formula & symmetry & method & result \\
\hline
Li7 O6 Ta1 & R3 & r2SCAN meta-GGA & shear modulus G 64.2 GPa; tensile modulus 160 GPa \\
Co1 K1 O2 & P4/nmm & HSE06 hybrid DFT & calculated bandgap 3.24 eV \\
KAuBr3 & I4/mmm & r2SCAN+rVV10 & average volume per atom 31.8 Å³/atom \\
C2 F1 & P$\bar{3}$m1 & r2SCAN+rVV10 & enthalpy of formation -0.63 eV atom⁻¹ \\